First-principles data

Formula; Space group; Functional; Result
tetragonal Al2 Au2 Sr1; P4/nmm; r²SCAN; "average volume of strontium atoms by Bader partitioning 18.6 Å³; average volume of gold atoms by Bader partitioning 33.6 Å³; average volume of aluminum atoms by Bader partitioning 10.2 Å³"
rhombohedral K1 Pd1 Sb2; R3m; r²SCAN+rVV10; "average volume of potassium atoms by Bader partitioning 23.6 Å³; average volume of palladium atoms by Bader partitioning 21.4 Å³; average volume of antimony atoms by Bader partitioning 34.7 Å³"
hexagonal Cu1 Dy1 Pb1; P63/mmc; r²SCAN; "average volume of dysprosium atoms by Bader partitioning 18.1 Å³; average volume of copper atoms by Bader partitioning 18.0 Å³; average volume of lead atoms by Bader partitioning 30.9 Å³"
tetragonal Ag1 Ge2 La1 Pd1; I-4m2; r²SCAN; "average volume of lanthanum atoms by Bader partitioning 22.2 Å³; average volume of palladium atoms by Bader partitioning 20.3 Å³; average volume of silver atoms by Bader partitioning 19.0 Å³; average volume of germanium atoms by Bader partitioning 19.5 Å³"